Q: What does PBEsol give for NbZn2 (P6/mmm) (remark: without LO-TO splitting)?
A: The highest Γ-point phonon frequency is 267 1/cm.

Q: What does r²SCAN give for cubic Ba4PoTe3 (Pm-3m) ((001) plane strained biaxially by +2.4%, remaining dimensions unchanged) (remark: without LO-TO splitting)?
A: The highest Γ-point phonon frequency is 96 1/cm.

Task: estimate the PET-MAD-S 1.6 (machine-learned potential) result for tetragonal Ta2Sn (I4/mmm) (remark: without LO-TO splitting).
Answer: highest Γ-point phonon frequency 177 1/cm

Task: estimate the r²SCAN result for orthorhombic Ag2CdGeSe2Te2 (Fmm2) (remark: without LO-TO splitting).
Answer: highest Γ-point phonon frequency 242 1/cm

Task: estimate the r²SCAN result for tetragonal ordered Cd0.2Zn0.8Se (I-4m2) (remark: without LO-TO splitting).
Answer: highest Γ-point phonon frequency 236 1/cm

Task: estimate the PBEsol result for rhombohedral NaRhSSe (R3m) (remark: without LO-TO splitting).
Answer: highest Γ-point phonon frequency 297 1/cm

Task: estimate the MACE-MPA-0+D3(BJ) (machine-learned potential) result for monoclinic CaLa2TiO6 (C2/m) (remark: without LO-TO splitting).
Answer: highest Γ-point phonon frequency 683 1/cm

Q: What does PBEsol give for monoclinic HgV2O6 (C2/m) (remark: without LO-TO splitting)?
A: The highest Γ-point phonon frequency is 964 1/cm.

Q: What does PET-MAD-S 1.6 (machine-learned potential) give for rhombohedral BaGeTe2 (R-3m) (remark: without LO-TO splitting)?
A: The highest Γ-point phonon frequency is 140 1/cm.

Task: estimate the PBEsol result for Li2InBiTe4 (P2/m) (remark: without LO-TO splitting).
Answer: highest Γ-point phonon frequency 235 1/cm

Q: What does r²SCAN give for trigonal BaLaZn3In (P3m1) (remark: without LO-TO splitting)?
A: The highest Γ-point phonon frequency is 166 1/cm.

Task: estimate the PBEsol result for orthorhombic CaSiO3 (Imma) (remark: without LO-TO splitting).
Answer: highest Γ-point phonon frequency 887 1/cm

Task: estimate the r²SCAN result for monoclinic NaInZrSe3 (P2_1/m) (cell parameters taken from AgInZrSe3) (remark: without LO-TO splitting).
Answer: highest Γ-point phonon frequency 311 1/cm

Q: What does PBEsol give for hexagonal YRuZn (P-6m2) (remark: without LO-TO splitting)?
A: The highest Γ-point phonon frequency is 239 1/cm.

Task: estimate the PBEsol result for hexagonal KAlSi (P6_3/mmc) (remark: without LO-TO splitting).
Answer: highest Γ-point phonon frequency 444 1/cm

Task: estimate the PBEsol result for Rb2Sb2STe2Se (P1) (remark: without LO-TO splitting).
Answer: highest Γ-point phonon frequency 324 1/cm